We ran r2SCAN+rVV10 on AlZnAsS (R3m) (remark: doubtful: it includes the strain energy of another functional's geometry) and found that its formation energy is -0.81 eV per atom.